We ran r²SCAN on Ag2HgSiS4 (I-42m) and found that its calculated density is 5.31 g cm⁻³, its energy relative to competing phases is 11 meV atom⁻¹ and its energy of cohesion is 3.24 eV/atom.